1. BaPdZnIn (space group R3m): HSEsol frequency of the lowest Γ-point optical mode (negative values denote imaginary frequencies) 58.53 1/cm
2. Al3Ga2P3As2 (space group R3m), (0001) plane strained biaxially by -1%: DFT-PBEsol frequency of the lowest Γ-point optical mode (negative values denote imaginary frequencies) 48.61 1/cm, average ε_∞ 9.825, directionally averaged long-wavelength refractive index 3.134
3. BaSe (space group R3m): DFT-PBEsol frequency of the lowest Γ-point optical mode (negative values denote imaginary frequencies) 66.16 1/cm, κ_l,avg (300 K) 3.347 W/(m K), κ_L perpendicular to c at 300 K 3.334 W/(m K), c-axis lattice thermal conductivity at 300 K 3.372 W/(m K), average lattice thermal conductivity of the isotopically pure crystal at 300 K 3.389 W/(m K)
4. HfTiAl2 (space group P4/mmm), +4.5% shear strain between [001] and [110]: DFT-HSE06 frequency of the lowest Γ-point optical mode (negative values denote imaginary frequencies) 209.5 1/cm
5. BeBa3N2O (space group P4/mmm): DFT-r2SCAN frequency of the lowest Γ-point optical mode (negative values denote imaginary frequencies) 36.12 1/cm
6. ZrGeO4 (space group Cmmm), (001) plane strained biaxially by +1.5%: GAM frequency of the lowest Γ-point optical mode (negative values denote imaginary frequencies) 135.3 1/cm, average ε_∞ 4.919, directionally averaged long-wavelength refractive index 2.218
7. SnCu4GeS6 (space group Cm), (100) plane strained biaxially by +3%: DFT-PBEsol frequency of the lowest Γ-point optical mode (negative values denote imaginary frequencies) 62.38 1/cm
8. Mg5CaP4 (space group P-3m1), (0001) plane strained biaxially by +1.6%: DFT-PBEsol frequency of the lowest Γ-point optical mode (negative values denote imaginary frequencies) 88.65 1/cm, average ε_∞ 8.834, directionally averaged long-wavelength refractive index 2.972, refractive index difference n_e − n_o 0.094
9. AgRbC2 (space group P4/mmm): DFT (LDA) frequency of the lowest Γ-point optical mode (negative values denote imaginary frequencies) 52.48 1/cm
10. Al3Pt2 (space group P-3m1): MACE-MPA-0 (machine-learned potential) frequency of the lowest Γ-point optical mode (negative values denote imaginary frequencies) 99.02 1/cm
11. Hf4S3Se3Te2 (space group P3m1): rVV10 frequency of the lowest Γ-point optical mode (negative values denote imaginary frequencies) 11.46 1/cm
12. Ga3Cu2 (space group P-3m1), uniaxially strained by +2.25% along [0001], zero transverse strain: DFT-PBEsol frequency of the lowest Γ-point optical mode (negative values denote imaginary frequencies) 86.24 1/cm
13. dehydroxylated pyrophyllite (Al2Si4O11) (space group P-1): SevenNet-l3i5+D3(BJ) (machine-learned potential) frequency of the lowest Γ-point optical mode (negative values denote imaginary frequencies) 63.21 1/cm
14. In2Ga2P3Sb (space group R3m): PET-OMAD-S (machine-learned potential) frequency of the lowest Γ-point optical mode (negative values denote imaginary frequencies) 40.60 1/cm
15. CsNaCdO2 (space group C2/m): DFT-r2SCAN frequency of the lowest Γ-point optical mode (negative values denote imaginary frequencies) 30.69 1/cm
16. Ta3Pt4 (space group I4/mmm): DFT-r2SCAN frequency of the lowest Γ-point optical mode (negative values denote imaginary frequencies) 70.42 1/cm
17. BaRuAs (space group P4/nmm), on the lattice of BaRuP: DFT-r2SCAN frequency of the lowest Γ-point optical mode (negative values denote imaginary frequencies) 62.53 1/cm
18. AuBa2As (space group R3m): DFT-r2SCAN frequency of the lowest Γ-point optical mode (negative values denote imaginary frequencies) 47.89 1/cm, κ_l,avg (300 K) 0.940 W/(m K), κ_L perpendicular to c at 300 K 1.050 W/(m K), c-axis lattice thermal conductivity at 300 K 0.720 W/(m K), average lattice thermal conductivity of the isotopically pure crystal at 300 K 0.940 W/(m K)
19. AlNb2TiC3 (space group R3m): DFT-PBEsol frequency of the lowest Γ-point optical mode (negative values denote imaginary frequencies) 63.41 1/cm
20. ZrW2SSe5 (space group P3m1): r2SCAN+rVV10 frequency of the lowest Γ-point optical mode (negative values denote imaginary frequencies) 20.79 1/cm
21. Cd2Ir3Zr2 (space group R-3m), +1.2% strain applied along the [1-100] axis: PET-OMat-S (machine-learned potential) frequency of the lowest Γ-point optical mode (negative values denote imaginary frequencies) 63.07 1/cm
22. Ga3NPSb (space group P3m1), at 4 gigapascals: DFT-PBEsol frequency of the lowest Γ-point optical mode (negative values denote imaginary frequencies) 38.12 1/cm
23. hexagonal CsMgCl3 (space group P63/mmc): DFT-PBEsol frequency of the lowest Γ-point optical mode (negative values denote imaginary frequencies) 33.40 1/cm, κ_l,avg (300 K) 1.234 W/(m K), κ_L perpendicular to c at 300 K 0.361 W/(m K), c-axis lattice thermal conductivity at 300 K 2.980 W/(m K), average lattice thermal conductivity of the isotopically pure crystal at 300 K 1.271 W/(m K)
24. CdCa2O3 (space group Immm): SevenNet-0 (machine-learned potential) frequency of the lowest Γ-point optical mode (negative values denote imaginary frequencies) 115.7 1/cm
25. Pt8La2SrBa (space group Immm), lattice fixed to that of BaSrLa2Au8: DFT-r2SCAN frequency of the lowest Γ-point optical mode (negative values denote imaginary frequencies) 29.41 1/cm
26. AlCu3Y2 (space group Cm): MACE-MPA-0 (machine-learned potential) frequency of the lowest Γ-point optical mode (negative values denote imaginary frequencies) 81.75 1/cm
27. RbTlInNbTe4 (space group I222): PET-OMat-S (machine-learned potential) frequency of the lowest Γ-point optical mode (negative values denote imaginary frequencies) 19.35 1/cm
28. In5Al3As8 (space group Cm): DFT-HSE06 frequency of the lowest Γ-point optical mode (negative values denote imaginary frequencies) 41.50 1/cm
29. MgZnO2 (space group R-3m): LDA+U frequency of the lowest Γ-point optical mode (negative values denote imaginary frequencies) 180.2 1/cm, average ε_∞ 3.715, directionally averaged long-wavelength refractive index 1.927, refractive index difference n_e − n_o -0.020
30. GeSi2 (space group P-3m1), at 1.5 gigapascals: DFT-PBEsol frequency of the lowest Γ-point optical mode (negative values denote imaginary frequencies) 72.25 1/cm, κ_l,avg (300 K) 66.97 W/(m K), κ_L perpendicular to c at 300 K 72.54 W/(m K), c-axis lattice thermal conductivity at 300 K 55.85 W/(m K), average lattice thermal conductivity of the isotopically pure crystal at 300 K 76.40 W/(m K)
31. Cu3SrBaO5 (space group Amm2): DFT-r2SCAN frequency of the lowest Γ-point optical mode (negative values denote imaginary frequencies) 50.87 1/cm
32. Ca2SrCl6 (space group P-62m), on the lattice of Ca2SrBr6: vdW-DF2 frequency of the lowest Γ-point optical mode (negative values denote imaginary frequencies) -109.5 1/cm